DFT results

FeKSe3 [#166] by TASK => largest spin moment on one atom 2.926 μB